When Cd2ZnSeTe2 (space group Imm2) is calculated with Stillinger-Weber (force field), the isotropic shear modulus μ (Hill approximation) is 23.45 GPa, the Hill Young's modulus E_H is 60.93 GPa, the Poisson's ratio from the Hill-averaged bulk and shear moduli is 0.299, the polycrystalline longitudinal sound velocity is 3.765 km s⁻¹, the aggregate shear-wave velocity V_S is 2.015 km s⁻¹ and the Debye characteristic temperature from elastic data is 215.8 K.
We ran PET-OMAD-S (machine-learned potential) on Sc3BTl (space group Pm-3m) and found that its isotropic shear modulus μ (Hill approximation) is 49.04 GPa, its Hill Young's modulus E_H is 120.6 GPa, its elastic tensor component C11 is 160.3 GPa, its elastic tensor component C12 is 31.17 GPa, its elastic tensor component C44 is 40.74 GPa and its Poisson's ratio from the Hill-averaged bulk and shear moduli is 0.229.
We ran MACE-MPA-0 (machine-learned potential) on Pd₃HgC (space group Pm3̄m, no. 221) and found that its isotropic shear modulus μ (Hill approximation) is 33.46 GPa, its Hill Young's modulus E_H is 92.66 GPa, its elastic tensor component C11 is 184.4 GPa, its elastic tensor component C12 is 108.5 GPa and its elastic tensor component C44 is 30.77 GPa.
We ran CHGNet 0.3.0 (machine-learned potential) on PrLiOS (space group P4/nmm, no. 129) and found that its isotropic shear modulus μ (Hill approximation) is 21.29 GPa, its Hill Young's modulus E_H is 57.13 GPa, its elastic tensor component C11 is 106.7 GPa, its elastic tensor component C12 is 48.41 GPa, its elastic tensor component C13 is 44.02 GPa and its elastic tensor component C33 is 69.01 GPa.
We ran MACE-MPA-0 (machine-learned potential) on Fe6TeSe5 (space group R32) (remark: doubtful: it relaxed to a cell whose proportions differ from the given one's by over 8%) and found that its isotropic shear modulus μ (Hill approximation) is 21.35 GPa, its Hill Young's modulus E_H is 55.91 GPa, its Poisson's ratio from the Hill-averaged bulk and shear moduli is 0.309, its polycrystalline longitudinal sound velocity is 3.248 km s⁻¹, its aggregate shear-wave velocity V_S is 1.706 km s⁻¹ and its Debye characteristic temperature from elastic data is 224.6 K.
We ran PET-OMAD-S (machine-learned potential) on ordered Si₀.₅Ge₀.₅ (space group Pmma, no. 51) and found that its isotropic shear modulus μ (Hill approximation) is 45.07 GPa, its Hill Young's modulus E_H is 113.0 GPa, its Poisson's ratio from the Hill-averaged bulk and shear moduli is 0.254, its Vickers hardness H_V from an empirical formula is 6.805 GPa, its polycrystalline longitudinal sound velocity is 5.888 km s⁻¹ and its aggregate shear-wave velocity V_S is 3.383 km s⁻¹.
When InGaAlP3 (space group Imm2) is calculated with PET-OMAD-S (machine-learned potential), the isotropic shear modulus μ (Hill approximation) is 36.34 GPa, the Hill Young's modulus E_H is 93.79 GPa, the Poisson's ratio from the Hill-averaged bulk and shear moduli is 0.290, the Vickers hardness H_V from an empirical formula is 5.488 GPa, the polycrystalline longitudinal sound velocity is 5.653 km s⁻¹ and the aggregate shear-wave velocity V_S is 3.073 km s⁻¹.
When YBaCuCrO5 (space group P4mm) is calculated with CHGNet 0.3.0 (machine-learned potential), the isotropic shear modulus μ (Hill approximation) is 39.19 GPa, the Hill Young's modulus E_H is 103.3 GPa, the elastic tensor component C11 is 209.8 GPa, the elastic tensor component C12 is 120.4 GPa, the elastic tensor component C13 is 54.42 GPa and the elastic tensor component C33 is 91.38 GPa.
We ran PBE on ordered In₀.₅Ga₀.₅N (space group P4/mmm, no. 123) and found that its isotropic shear modulus μ (Hill approximation) is 103.3 GPa, its Hill Young's modulus E_H is 257.7 GPa, its elastic tensor component C11 is 329.7 GPa, its elastic tensor component C12 is 53.79 GPa, its elastic tensor component C13 is 123.2 GPa and its elastic tensor component C33 is 264.9 GPa.
We ran SevenNet-l3i5 (machine-learned potential) on WHfCN (space group P4/mmm, no. 123) and found that its isotropic shear modulus μ (Hill approximation) is 88.71 GPa, its Hill Young's modulus E_H is 240.2 GPa, its elastic tensor component C11 is 380.5 GPa, its elastic tensor component C12 is 259.8 GPa, its elastic tensor component C13 is 126.5 GPa and its elastic tensor component C33 is 693.3 GPa.
We ran PET-OMAD-S (machine-learned potential) on Y2Sc2AlN5 (space group C2/m) and found that its isotropic shear modulus μ (Hill approximation) is 121.3 GPa, its Hill Young's modulus E_H is 295.9 GPa, its Poisson's ratio from the Hill-averaged bulk and shear moduli is 0.220, its polycrystalline longitudinal sound velocity is 8.165 km s⁻¹, its aggregate shear-wave velocity V_S is 4.894 km s⁻¹ and its Debye characteristic temperature from elastic data is 704.9 K.
We ran PET-OMAD-S (machine-learned potential) on TaSiC₂ (space group P6₃mc, no. 186) and found that its isotropic shear modulus μ (Hill approximation) is 89.53 GPa, its Hill Young's modulus E_H is 234.2 GPa, its elastic tensor component C11 is 359.8 GPa, its elastic tensor component C12 is 111.8 GPa, its elastic tensor component C13 is 130.9 GPa and its elastic tensor component C33 is 366.0 GPa.
When Cd3HgTe2Se2 (space group Pm) is calculated with PET-OMAD-S (machine-learned potential), the isotropic shear modulus μ (Hill approximation) is 12.96 GPa and the Hill Young's modulus E_H is 35.47 GPa.
Experiment gives ZrO2 (Fm-3m) a Young's modulus of 200 GPa (cubic, ceramic, 293 K), a C11 of 410 GPa (cubic, single crystal), a C12 of 110 GPa (cubic, single crystal, Y2O3-stabilised, 4-20 wt% Y2O3) and a C44 of 60 GPa (cubic, single crystal). Experiment gives ZrO2 (monoclinic, P21/c) a shear modulus of 96.3 GPa (polycrystal, 298 K). When c-ZrO₂ is calculated with LDA, the isotropic shear modulus μ (Hill approximation) is 131.6 GPa, the Hill Young's modulus E_H is 341.8 GPa, the elastic tensor component C11 is 587.1 GPa, the elastic tensor component C12 is 131.3 GPa and the elastic tensor component C44 is 89.53 GPa.
When FeCoB₂ (space group P2₁/m, no. 11) is calculated with PET-OMat-S (machine-learned potential), the isotropic shear modulus μ (Hill approximation) is 144.2 GPa and the Hill Young's modulus E_H is 369.2 GPa.
We ran PET-OMAD-S (machine-learned potential) on In3Ga3AsSb5 (space group Cm) and found that its isotropic shear modulus μ (Hill approximation) is 22.74 GPa and its Hill Young's modulus E_H is 58.66 GPa.